Calculated properties

compound, space group, method, volume [Å³/atom]
Tl3PaV2Te6, C2/m, r2SCAN+rVV10, 30.6
CuMgPt2O6, Cmmm, r2SCAN+U, 10.8
Ba2Pt6AlGe, C2/m, r2SCAN, 21.9
KPa2S3, P63/mmc, r2SCAN, 24.0
Ce4ThO9, I-4, r2SCAN+U, 15.2
InF, P63/m, r2SCAN+rVV10, 21.6
Fr2NiI5, I4mm, r2SCAN+U+rVV10, 45.5
Ba2Ag3InSn4, P-4m2, r2SCAN, 27.5
LiCu5Br12, C2/m, r2SCAN+rVV10, 25.0
Cs4CuP2Cl12, C2/m, r2SCAN+rVV10, 28.2
Ti8Rh3Pd, P4/mmm, r2SCAN, 15.4
ZrPd9Ga2, P4/mmm, r2SCAN, 15.1
CaAg3Zn2, Cmcm, r2SCAN, 19.8
RbAuSe2, P4/mbm, r2SCAN+rVV10, 28.9
Fe13Ni3, Amm2, r2SCAN, 11.6
BaMg2H6, P4/mmm, r2SCAN, 13.8
CaAu5Si2, Immm, r2SCAN, 19.0
Sr2CaPd4Bi3, P-4m2, r2SCAN+rVV10, 25.2
CaZnO2, Pna21, r2SCAN, 14.1
VPd5Cu2, I4/mmm, r2SCAN, 13.9
Ca3Ge2N2, P21/m, r2SCAN, 19.0
Ta3WMo, C2/m, r2SCAN, 17.0
LaCo2SnN, Cmcm, r2SCAN, 16.5
Rb3NpO4, P2/c, r2SCAN, 20.0
Rh3Zn4, R-3, r2SCAN, 13.3
Fe13Co3, Amm2, r2SCAN, 11.5
Ni5S4, I-42m, r2SCAN, 14.4
Y3RhPt8, R3m, r2SCAN, 18.1
CaAuCd, Pnma, r2SCAN, 23.5
KVBr3, P63/mmc, r2SCAN+U+rVV10, 28.9
Hf2NiGa3, Cm, r2SCAN, 16.1
Ca2PtAu3Sn4, P-4m2, r2SCAN, 23.8